Computed values

Q: What does r²SCAN give for the (O_i + C_i) complex in diamond cubic elemental silicon in Fd-3m, No. 227 (charge 0, Cs symmetry, local vibrational mode: the 5th highest of 5)?
A: The ω_harm is 532 cm^-1 and the harmonic frequency ω with the defect oxygen atom labeled as ¹⁸O instead of ¹⁶O is 527 cm^-1.

Task: estimate the r²SCAN result for the (Si_N + Hf_Si) complex in β-trisilicon tetranitride in P6_3/m, No. 176 (charge +4, Cs symmetry, local vibrational mode: the 2nd highest of 4 found about its light atoms, mostly of atoms other than the defect's Si, in a phonon gap) (remark: its lab check passed, but had no case like this; further local modes may be missing).
Answer: ω_harm 803 cm^-1 and harmonic frequency with the defect's ²⁸Si replaced by ³⁰Si 803 cm^-1

Task: estimate the r²SCAN result for the (C_O + Al_In) complex in cubic diindium trioxide (charge +4, C1 symmetry, local vibrational mode: the 5th highest of 7 found about its light atoms, mainly a stretch of O-Al) (remark: its lab check passed, but had no case like this; further local modes may be missing).
Answer: ω_harm 767 cm^-1, harmonic LVM frequency (defect carbon as ¹³C instead of ¹²C) 766 cm^-1 and ¹⁸O-labelled mode wavenumber in the harmonic approximation (label replacing one ¹⁶O at 1.75 Å from the Al of the defect) 739 cm^-1

Task: estimate the HSE06 at r2SCAN's lattice result for the (O_i + C_Al) complex in α-aluminum(III) oxide in R-3c, No. 167 (charge -1, C1 symmetry, local vibrational mode: the 3rd highest of 3) (remark: its lab check passed, but had no case like this).
Answer: ω_harm 996 cm^-1

Task: estimate the r2SCAN+rVV10 result for the band of the Ga-O stretch of OH2 bonded to Ga (mixed with the torsion of OH bonded to Ga; 3 modes per cell) on GaN(0001) covered by 3/4 ML OH + 1/4 ML H2O at Ga atop sites (cell area 1.0 nm²) (remark: the slab has an unscreened polarization field).
Answer: ω_harm (intensity-weighted mean) 479 cm^-1 and harmonic frequency with H replaced by D 470 cm^-1

Q: What does RPBE at r2SCAN's lattice give for the (H_i + C_O) complex in α-quartz silicon(IV) oxide in P3_221, No. 154 (charge 0, C1 symmetry, local vibrational mode: the 2nd highest of 2, a bend or wag of H across its bond to C, in a phonon gap) (remark: its lab check passed, but had no case like this)?
A: The ω_harm is 905 cm^-1.

Task: estimate the RPBE at r2SCAN's lattice result for H_i in cubic diamond (carbon) (charge -1, D3d symmetry, local vibrational mode: the 2nd highest of 2, a bend or wag of H across its bonds to C and C, 2-fold degenerate).
Answer: ω_harm 1453 cm^-1

Q: What does RPBE at r2SCAN's lattice give for the (N_i + Si_Hf) complex in baddeleyite-type hafnium(IV) oxide (charge +2, C1 symmetry, local vibrational mode: the 3rd highest of 4, mainly a stretch of O-Si) (remark: its lab check passed, but had no case like this)?
A: The ω_harm is 940 cm^-1.

Task: estimate the r2SCAN+rVV10 result for a gain peak (mostly the umbrella of CH3 bonded to C) in the infrared difference spectrum (after less before, reacting groups only, field normal to the surface, 20 cm-1 line width) of the step O-H* + Hf(NEtMe)4 → O-Hf(NEtMe)3* + HNEtMe on germanium (100)-(2×1) surface with one OH group and one hydrogen atom per dimer and the groups lined up on one side of the row (cell area 1.3 nm²) (remark: the product may have lower forms).
Answer: harmonic vibrational wavenumber ν̃ 1395 cm^-1

Q: What does r²SCAN give for H_i in hafnium(IV) silicate in I4_1/amd, No. 141 (charge +1, C1 symmetry, local vibrational mode: the 2nd highest of 4, a bend or wag of H across its bond to O)?
A: The ω_harm is 1250 cm^-1 and the ¹⁸O-labelled mode wavenumber in the harmonic approximation (label replacing one ¹⁶O at 1.00 Å from the H of the defect) is 1247 cm^-1.

Q: What does r²SCAN give for C_O in monoclinic gallium sesquioxide (charge -1, at a 3-fold site of O, Cs symmetry, local vibrational mode: the highest of 2) (remark: its lab check passed, but had no case like this)?
A: The ω_harm is 901 cm^-1 and the harmonic LVM frequency (defect carbon as ¹³C instead of ¹²C) is 870 cm^-1.

Task: estimate the PBEsol result for the band of the bend of NH bonded to three Al (the 2nd highest in wavenumber of 3 such; one mode per cell) at the reacting site after the step N-H* + HfCl4 → N-HfCl3* + HCl on NH2/H-terminated AlN(10-10) (one NH2 on each surface Al, one H on each surface N) (cell area 0.9 nm²) (remark: the product may have lower forms).
Answer: harmonic vibrational wavenumber ν̃ 996 cm^-1